Within harmonic transition-state theory on rev-vdW-DF2, the reaction Mo((CH3)3CN)2Cl2* + SiH3* → Mo((CH3)3CN)2Cl* + SiH3Cl* on Mo(110) (remark: this method missed its lab check on barriers; only an estimate, as no saddle converged) is found to have a log10 of the forward rate constant in s⁻¹ at 200 °C, per site at unit coverages of 3.9, a log10 of the forward rate constant in s⁻¹ at 300 °C, per site at unit coverages of 5.3, a log10 of the forward rate constant in s⁻¹ at 400 °C, per site at unit coverages of 6.3 and a log10 of the site-normalized backward rate constant in s⁻¹ at unit coverages, 300 °C of 12.2.
the conversion of adsorbed CH3C(C)CCH2 and adsorbed oxygen into adsorbed CH3C(C)CCH and adsorbed OH on Ru(0001) was studied in harmonic transition-state theory on rev-vdW-DF2 (remark: this method missed its lab check on barriers), where its log10 of the forward rate constant in s⁻¹ at 200 °C, per site at unit coverages equals -1.1, its log10 of the forward rate constant in s⁻¹ at 300 °C, per site at unit coverages equals 1.5, its log10 of the forward rate constant in s⁻¹ at 400 °C, per site at unit coverages equals 3.2 and its log10 of the site-normalized backward rate constant in s⁻¹ at unit coverages, 300 °C equals 4.2.